Simulation summary

crystal; symmetry; system; functional; surface energy γ [J m⁻²]
vanadium aluminium carbide (11-20) surface; No. 160; 5.8 Å thick film; r2SCAN; 2.92